Calculated properties

1. Ga dangling bond (backed by two As and one O) with an added Br near the Al2O3/cation-terminated In0.5Ga0.5As(001) interface, 0.4 Å inside In0.5Ga0.5As from interface 1, the cation-terminated top In0.5Ga0.5As (001) surface capped by Al2O3: hybrid DFT (HSE06) (remark: one site in one model; the site was built around H, so may be tight; a lower structure may be missing; not checked against measurements) binding energy (positive if bound) relative to a free Br atom (charge 0 before and after) 3.31 eV, binding energy (positive if bound) relative to a free Br atom (Fermi level at the VBM of In0.5Ga0.5As) 2.46 eV, binding energy (positive if bound) relative to a free Br atom (Fermi level at mid-gap of In0.5Ga0.5As) 2.72 eV, binding energy (positive if bound) relative to a free Br atom (Fermi level at the CBM of In0.5Ga0.5As) 2.98 eV